Computed values

When orthorhombic AuC4N3 (No. 46) is calculated with r2SCAN+D3(BJ) (remark: doubtful: it relaxed to a cell whose proportions differ from the given one's by over 8%), the computed smallest direct gap is 3.536 eV.